Calculated properties

monoclinic LuAlSi2O7 (#15), lattice parameters set to LuScSi2O7 values | r2SCAN | mean nearest-neighbour distance 1.726 Å | mean Al-site bond distance (CN = 6) 2.107 Å